Computed values

According to PBE, cubic Pb3 S4 Sn1 in Pm-3m (remark: doubtful: the cell and its end members may not have kept one structure) has an energy of mixing from PbS and SnS in the Fm-3m structure of 5.181 meV/atom.
At the LDA level, tetragonal Pb1 S2 Sn1 in P4/mmm (remark: doubtful: the cell and its end members may not have kept one structure) shows an energy of mixing from PbS and SnS in the Fm-3m structure of 4.278 meV/atom.